Simulation summary

[DFT-PBE] Hf3 Nb1 O8 (P-4m2): formation energy from the elements = -3.1 eV per atom
[DFT-r2SCAN] SrLa (Cmmm): average volume per atom = 45 A^3/atom
[DFT-PBEsol] Al2 In1 N6 Sc3 (P3m1), on the lattice of InGa3Al2N6: calculated minimum direct band gap = 2.127 eV
[PBE0] Si3 Sn1 (P3m1), +0.8% uniaxial strain along [11-20] (remark: doubtful: it includes the strain energy of another functional's geometry): E_strained − E_unstrained = -0.657 meV atom⁻¹
[DFT (LDA)] Ge1 Si1 W1 (Cmcm), +1.6% uniaxial strain along [100], other dimensions held: average nearest-neighbor distance ⟨d_NN⟩ = 2.615 Å, min. W–1NN distance = 2.619 Å, maximum distance from W to its first-shell neighbors = 2.713 Å
[WC] B2 IrAl (Pm-3m) (remark: doubtful): density of electronic states g(E) within roughly 0.2 eV on either side of the Fermi level = 0.239 states/eV per atom, avg. Fermi velocity v_F = 3.899 10⁵ m/s
[MACE-MPA-0 (machine-learned potential)] Fe1 Mo1 Ni2 (Pmmm), +1% biaxial strain in the (001) plane: average volume per atom = 12 A^3/atom
[DFT-PBEsol] Mg1 O5 Zn4 (P63mc): formation energy from the elements = -1.7 eV per atom
[PET-OMAD-S (machine-learned potential)] ScIn3Al2N6 (P3m1) (remark: without LO-TO splitting): highest Γ-point phonon frequency = 755 1/cm
[DFT-PBEsol] Pd1 Pt1 Se4 (P21/c), +1.6% uniaxial strain along [001]: a-axis length = 7.456 Å, cell length b = 5.765 Å, unit cell dimension c = 5.958 Å, ρ_calc = 8.006 g/cm3, average nearest-neighbor distance ⟨d_NN⟩ = 2.430 Å, min. Se–1NN distance = 2.401 Å
[DFT-r2SCAN] Ba2 Fe1 Nb1 O6 (P4/mmm) (remark: doubtful: it includes the strain energy of another functional's geometry): formation energy from the elements = -2.8 eV per atom
[DFT-PBE] Li2TaNbO6 (C2), +0.5% uniaxial strain along [010]: calculated minimum direct band gap = 3.902 eV